| Compound | Space group | Case | Theory | Remark | Result |
|---|---|---|---|---|---|
| reaction Cu(hfac)(vtms)* + H* → Cu(vtms)* + Hhfac* on Al-terminated θ-CuAl2(001) precovered with 13.7 H per nm² | - | 1.83 nm² cell, Hhfac: hexafluoroacetylacetone (enol), hfac: hexafluoroacetylacetonate, vtms: vinyltrimethylsilane, SiC5H12 | rev-vdW-DF2 | this method missed its lab check on clean surfaces' barriers; the surface itself rearranges; the layer rearranges into a higher form than its reference, and a lower one may exist; it may split as it lands; may include a further rebuilding of the surface | activation barrier with respect to the separately adsorbed reactants 1.92 eV |
| reaction Al(dmap)Cl2* → Al(dmap)Cl* + Cl* on Al/Cu-terminated η2-CuAl(001) (axes b < c < a) | - | dmap: 1-dimethylamino-2-propoxide | RPBE//rev-vdW-DF2 | this method puts whole depositions too far uphill | reaction energy with each species adsorbed separately -0.37 eV |
| reaction Ir(MeCp)(cod)* → Ir(cyclo[CCH2CH2CHCHCH2CH2CH])(MeCp)* + H* on Ir(111) precovered with 3.7 N per nm² | - | 1.61 nm² cell, cod: 1,5-cyclooctadiene | optB88-vdW//rev-vdW-DF2 | the same calculation in rev-vdW-DF2 missed its lab check on clean surfaces' barriers; the clean surface's cell may differ in width; the clean surface's value is doubtful | ΔΔE_TS (covered − clean, each vs. gas phase) 0.04 eV |
| zinc monoxide | - | Ir dopant on a Zn site (Ir_Zn), N↑ − N↓ equivalent to 1 μB at q = +2 and 2 μB at q = +1 | DD-r²SCAN | such values missed their lab check | luminescence band width at 0 K for capture of a hole by the defect with charge +1 0.43 eV |
| the gas-phase protolysis RhCl2I + HI → RhClI2 + HCl | - | - | ωB97X-D3(BJ) | - | H-Cl distance (new bond, second product) 1.28 angstrom; Mayer bond order of the new H-Cl bond in the second product 0.99 |
| reaction Rh(C2H4)2(acac)* → Rh(CH3C(O)CHC(CH2)O)(C2H4)2* + H* on Rh(111) precovered with 10.2 Si per nm² | - | 1.57 nm² cell, acac: acetylacetonate | harmonic transition-state theory on optB88-vdW//rev-vdW-DF2 | the same calculation in rev-vdW-DF2 missed its lab check on clean surfaces' barriers; the surface itself rearranges; may be too fast, as any rise to the separated fragments isn't counted | log10 of the reactive sticking probability at 300 °C 0.0 |
| an interstitial H2 molecule in amorphous In-Ga-Zn oxide (In:Ga:Zn = 5:1:3) | - | mean over sites beside voids | r2SCAN | a learned potential made the glass; not checked against measurements | lowest barrier for an elementary H2 migration step at charge 0 1.09 eV |
| hydroxylated monoclinic HfO2(-111), with 2.3 terminal OH and 2.3 bridging OH per nm² | - | recoil ejection of H from the surface, kick along the outward normal to the H atom, which has 1 H-O bond to the surface and is outermost, 1.31 nm² cell at 0 K | PBEsol on r²SCAN geometries | not checked against measurements | vertical dissociation energy for removing a neutral hydrogen atom at fixed geometry 5.31 eV |
| aluminium nitride | - | Y dopant on an Al site paired with an Al vacancy (Y_Al–V_Al), charge 0, spin 3/2, about Cs symmetry, nucleus: Al with 4 N at 1.87 to 1.89 Å, 1.89 Å from the atom with the most spin, mean of 2 alike | HSE06 | the isotropic part lacks core polarization | smallest-magnitude principal value of the ²⁷Al hyperfine tensor -7.46 MHz; intermediate-magnitude principal value of the ²⁷Al hyperfine tensor -8.57 MHz; ²⁷Al principal hyperfine constant Aii (largest in magnitude) -8.82 MHz |
| hydroxylated α-Al2O3(0001), with 15.3 bridging OH per nm² | - | surface O atom (bonded to 2 Al, and to Al of the adsorbate; accepting an H bond from O; level with the adsorbate-free surface's top heavy atom) beside the adsorbed product of the step O-AlH2(NEtMe2)* + H2O → O-AlH(OH)(NEtMe2)* + H2 (earlier: AlH3(NEtMe2) binds at O-H and loses H as H2), coverage 0.73 per nm² | PBEsol ΔSCF on r²SCAN+rVV10 geometries | its lab check passed, but had no case like this; the product may have lower forms | O 1s core ionization energy (relative to the vacuum level of the surface with no adsorbate, calibrated using one experimental peak) 533.60 eV; EB(O 1s) − EB(substrate O 1s) -0.74 eV |
| reaction Ru(cymene)* → Ru(cyclo[C(CH(CH2)(CH3))CHCHC(CH3)CHCH])* + H* on Ru(10-15) | - | cymene: p-cymene | harmonic transition-state theory on RPBE//rev-vdW-DF2 | an adsorbate's ring lies on the surface, and has nearly left its metal | log₁₀ of the forward rate constant kf (s⁻¹) at 200 °C 11.0; log₁₀ of the forward rate constant kf (s⁻¹) at 300 °C 11.3; log₁₀ of the forward rate constant kf (s⁻¹) at 400 °C 11.6 |
| SiH2Cl2 adsorbed on Si-terminated NbSi2(10-12) precovered with 16.3 F per nm² | - | 1.53 nm² cell | optB88-vdW//rev-vdW-DF2 | the same calculation in rev-vdW-DF2 missed its lab check on clean surfaces; the surface itself rearranges; the layer rearranges into a lower form than its reference; it may split as it lands; may include a further rebuilding of the surface | ΔE_ads (negative for stable adsorption) -0.52 eV |
| Si0.5Ge0.5(100), with OH on each dimer's Si and H on its Ge, on alternate sides of the row | - | S atom (in F4S, which has no bond to the surface; bonded to 4 F) of reacted SF6 (split into F4S (with no bond to the surface) and 2 × F (on Si)), coverage 0.82 per nm² | r²SCAN ΔSCF on r²SCAN+rVV10 geometries | not checked against measurements; one random arrangement of the alloy; other products may be lower | initial-state term of ΔEB(S 2p3/2) relative to S attached to 6 F in SF6 gas -3.50 eV |
| amorphous SiO2 with 4.1 OH per nm² | - | band of the symmetric C-H stretch of CH3 bonded to N (2 modes per cell) at the reacting site before the step (O)2Hf(NEtMe)2* + H2O → (O)2Hf(NEtMe)(OH)* + HNEtMe (earlier: Hf(NEtMe)4 binds at O-H and loses NEtMe as HNEtMe, then the grafted group loses NEtMe as HNEtMe to another O-H), 1.5 nm² cell | PBEsol | such values missed their lab check in r2SCAN+rVV10; one small patch, and a learned potential made the glass | intensity-weighted average harmonic wavenumber 2880 cm^-1 |
| amorphous In-Zn-O with In:Zn = 1:3 | - | Zn atom (bonded to 4 O at 1.89 to 2.08 Å) (the lower in coupling of 2 such), sample 6, generated by quenching, no defect introduced | LAK on r²SCAN geometries | such values missed their lab check; a learned potential made the glass | C_Q (e²qQ/h) of ⁶⁷Zn -24.4 MHz |
| AlN in the flat-layer P6_3/mmc-type hexagonal structure (planarity imposed), with Mg on 8.33% and Sn on 8.33% of cation sites | - | zero pressure, one Al40Mg4Sn4N48 SQS | HSE06 on r²SCAN+rVV10 geometries | this method missed its lab check | calculated Eg (counting any defect levels) 3.4 eV |
| an Al vacancy near the interface of Si3N4 on the polar faces of Al0.25Ga0.75N | - | 1.4 Å into the Al0.25Ga0.75N from interface 2, the N face, (000-1), of Al0.25Ga0.75N against Si3N4, at a site bonded to 4 N | HSE06 | one site in one model; a metastable level; includes a wider rearrangement of the stack; a broken-symmetry spin state; this method missed its lab check; includes rebonding | Franck–Condon (vertical) charge transition level, 0 → -1, above the Al0.25Ga0.75N valence band edge 2.96 eV; Franck-Condon shift in the final state of the 0 → -1 charge transition 1.09 eV; Franck–Condon (vertical) charge transition level, -1 → 0, above the Al0.25Ga0.75N valence band edge 1.20 eV; Franck-Condon shift in the final state of the -1 → 0 charge transition 0.67 eV; configuration coordinate displacement ΔQ for the 0/-1 transition 2.8 amu^½ Å |
| bare Cu(111) | - | C atom (bonded to 3 H and C; one of 4 alike) of intact adsorbed SiH2(NEt2)2, coverage 0.67 per nm² | r²SCAN on r²SCAN+rVV10 geometries | - | Bader charge on C in the ground state -0.02 e; spread of the C 1s initial-state shifts across like atoms (highest minus lowest) 0.32 eV |
| amorphous In-Zn oxide (In:Zn = 1:2) | - | In atom (neighbours O at 2.11, 2.15, 2.21 and 2.32 Å; H at 1.80 Å; nearest metal Zn at 3.01 Å; 1.8 Å from the defect) at an O vacancy holding two H (charge 0; as two H on metals; the missing O was bonded to 1 In and 3 Zn; nearest metals Zn at 1.9 Å, Zn at 2.0 Å, In at 2.1 Å, Zn at 2.7 Å and Zn at 2.9 Å) | LAK ΔSCF on r²SCAN geometries | not checked against measurements; a learned potential made the glass | indium 3d core-level binding energy minus its mean value in the film without defects 0.15 eV |
| tetragonal tungsten silicide | #139 | Cl_i migration | RPBE on rescaled r²SCAN geometries | not checked against measurements | Em in the (001) plane (w/o ZPE) 1.61 eV; energy barrier to diffusion parallel to the (001) plane with zero-point vibrational energy from r2SCAN 1.59 eV |
| polar orthorhombic (Pca21) Hf0.5Zr0.5O2 with Ga on 12.5% of the cation sites and compensating vacancies on 3.12% of the O sites | - | film constrained in plane to the (111) net of the polar phase, biaxially strained by +2%, own lowest-energy orientation, alloy modeled by one Hf14Zr14Ga4O62 SQS | PBEsol | not checked against measurements; the best-oriented polar phase is strongly distorted | calculated Eg (counting any defect levels) 3.6 eV |
| a shorted capacitor of polar (Pca21) HfO2 (111) between Ru(0001) electrodes | - | 6 cation planes thick, hcp Ru strained to fit the film, abrupt single-domain model, polarization counted from cubic fluorite, with 1/2 O removed and 1/2 N added for each outermost cation at its top interface, at the bottom electrode | PBEsol with a finer k-mesh on r²SCAN+rVV10 geometries | the same calculation in r2SCAN+rVV10 missed its lab check; includes any change in the interface's bonding | electron barrier with polarization pointing away from the electrode minus that with it pointing toward the electrode -0.28 eV |
| a rearranged form of bare β-Si3N4(0001), after adsorbing 9.3 Cl per nm² | - | 1.50 nm² cell | r²SCAN+rVV10 | a rebuilt layer, which a real surface needn't reach; from a provisional projection | initial mean ICOHP of intact N–Si backbonds, surface N later bonded to 1 added Cl -9.39 eV; mean ICOHP per intact N–Si back bond in the modified surface, surface N carrying 1 added Cl -8.05 eV |
| the reaction CH2* → CH* + H* on Sc/Si-terminated ScSi(010) (axes c < a < b) | - | - | r²SCAN+rVV10//rev-vdW-DF2 | not checked against measurements | reaction energy with each species adsorbed separately -0.21 eV |
| bare Pt(111) | - | ordered monolayer of the phosphonic acid C12H27O3P (R-PO(OH)2 → RPO3* + H2, R = dodecyl), 3.75 molecules per nm², 1 per cell | optB88-vdW on rev-vdW-DF2 geometries | not checked against measurements | average reaction energy per adsorbate (uncoated surface and gas as reference, negative = favourable) -1.18 eV |
| amorphous As2Se3 | - | one H2 molecule, at one cell's bottleneck, centred 2.2 Å from the nearest atom of the undisturbed glass, closest contact H to Se 2.59 Å | transition-state theory on r²SCAN+rVV10 | not checked against measurements; a learned potential made the glass; a lower path may be missing; uncertain by an order of magnitude or more; a real film may be far more permeable | base-10 logarithm of the gas permeability of that cell in mol/(m·s·Pa) at 25 °C in the dilute limit -22.8; base-10 logarithm of the gas permeability of that cell in mol/(m·s·Pa) at 200 °C in the dilute limit -19.0; base-10 logarithm of the gas permeability of that cell in mol/(m·s·Pa) at 400 °C in the dilute limit -17.1 |
| Zn2SnO4 (P4122):Ti_Zn 6.25%, 1.5×10²¹ cm⁻³ | - | charge-neutral periodic doping, site bonded to 6 oxygen atoms, cell fixed to the undoped r2SCAN lattice, dopant site symmetry 2, no spin-orbit interaction | r2SCAN | not checked against measurements | ΔE_VBM (doped minus undoped, host cores aligned) -0.093 eV; retained spectral weight at the valence band maximum (VBM) 87 %; Ti character at the top of the valence band 0.2 %; spin splitting at the top of the valence band (E_minority − E_majority) 0.001 eV; conduction-band shift ΔEc relative to the undoped crystal, aligned at the host cores -0.007 eV; spectral weight retained by the conduction band edge 97 % |
| 4H-carborundum | #186 | Cd dopant on a Si site (Cd_Si), 4H polytype, charge +1, spin 3/2, on the hexagonal site of Si, about C3v symmetry, nucleus: Cd with 4 C at 2.17 to 2.18 Å, part of the defect, 2.17 Å from the atom with the most spin | DD-PBE0 on HSE06 geometries | - | site spin magnetisation (Voronoi-cell integration) 0.226 electrons |
| amorphous In-Ga-O with In:Ga = 2:1 | - | O atom (bonded to 2 In and 1 Ga; to 3 In and 1 Ga without the defect; 2.14 Å from the defect) at an O vacancy (charge +2; the missing O was bonded to 2 In and 1 Ga; nearest metals Ga at 2.1 Å, In at 2.3 Å, In at 2.4 Å, In at 3.4 Å and In at 3.6 Å) | r2SCAN | not checked against measurements; a learned potential made the glass; without the cell's charged background, about 0.2 eV higher per unit of positive charge; with the core hole its sign may differ | ΔEB(O 1s, initial state) with respect to the pristine-film O average 0.51 eV; O 1s BE shift (initial state only, same atom, defective minus pristine) 0.51 eV |
| h-BN | P63/mmc | Mg on B's site next to N on B's site, at the measured lattice, charge 0, spin 1/2, about C1 symmetry, nucleus: N with 1 N at 1.31 Å, 1 B at 1.44 Å and 1 Mg at 1.94 Å, 1.31 Å from the atom with the most spin | DD-PBE0 on HSE06 geometries | - | a_iso(¹⁴N) 6.51 MHz; nitrogen-14 anisotropic hyperfine parameter (A∥ − a)/2 11.3 MHz; site spin magnetisation (Voronoi-cell integration) 0.208 electrons |
| orthorhombic palladium monosilicide | #62 | MnP-type, b < a < c, uniaxial tension along [001], all other stress components relaxed | r2SCAN | - | volumetric strain at a tensile strain of 1% 0.2 %; volumetric strain at a tensile strain of 2.5% 0.4 %; volumetric strain at a tensile strain of 5% 0.6 %; volumetric strain at a tensile strain of 7.5% 1.0 %; volumetric strain at a tensile strain of 10% 1.2 %; volumetric strain at a tensile strain of 12.5% 1.3 % |
| Mo(CH2CHCHCH2)3 on H-precovered Mo(110) (11.4 H/nm²) | - | A = 1.75 nm² | RPBE//rev-vdW-DF2 | the same calculation in rev-vdW-DF2 missed its lab check on clean surfaces; an adsorbed state may be short-lived | adsorption energy relative to that on the clean surface (positive = destabilized) 3.56 eV |